DFT results

According to DD-PBE0, Ir substituting for Sb in Y3SbO7 (space group Cmcm) (1 in 4) (remark: doubtful) has a theoretical widest DOS gap near the Fermi level E_F of 2.625 eV.